First-principles data

With r2SCAN, we obtain for CdZnSeS in R3m, rhombohedral a 3p orbital population per S atom (occupied states) of 5.2 and a DOS-weighted average of E − E_VBM over occupied S 3p states of -2.95 eV.
Calculations on La5Si2Sb in I4/mcm, tetragonal with r2SCAN yield a plasma frequency of 1.98 eV, an rms Fermi velocity ⟨v_F²⟩^(1/2) of 2.68 ×10⁵ m/s, a bulk resistivity × electron mean free path of 35.7 ×10⁻¹⁶ Ω m², a minimum plasma frequency of 1.95 eV, a largest principal plasma frequency of 2.03 eV and a figure of merit ρλ along the optimal transport axis of 32.2 ×10⁻¹⁶ Ω m².
With HSE06, we obtain for Fr2RbAsF6 in Fm-3m, cubic a calculated energy band gap of 5.71 eV.
Calculations on La2TcPt3Si4 in P-4m2, tetragonal with r2SCAN yield an average Bader charge of La of 1.62 e, an average Bader charge of Tc of -0.44 e, an average Bader charge of Pt of -1.75 e and an average Bader charge of Si of 0.61 e.
With r2SCAN, we obtain for Tb2S3 in Pnma a 5d orbital population per Tb atom (occupied states) of 1.8, a 3p orbital population per S atom (occupied states) of 4.7 and a DOS-weighted average of E − E_VBM over occupied S 3p states of -2.26 eV.
With r2SCAN, we obtain for Th3Ge2 in P4/mbm, tetragonal a formation energy from the elements of -0.75 eV per atom.
Calculations on Cs6Br2ClF3 in C2/m with r2SCAN+rVV10 yield a b-axis hole mass m_h,b of 1.9 m₀ and a m* of holes at 8° from the c-axis of 31 m₀.
Calculations on Sr2AcSbO6 in P2_1/c, monoclinic with r2SCAN + spin-orbit coupling yield a valence-band spin splitting of 0.00 meV, a valence-band linear Rashba/Dresselhaus spin-splitting coefficient of 0.00 eV Å, a spin splitting of the conduction band of 0.00 meV and a spin-splitting coefficient α for conduction electrons of 0.00 eV Å.